Computed values

compound; space group; theory; ΔH_f [eV per atom]
ScTi2Si2; P4/mbm, tetragonal; r2SCAN+SOC; -0.7
In5Ga3Sb8; I-4m2, tetragonal; GGA-PBEsol; -0.1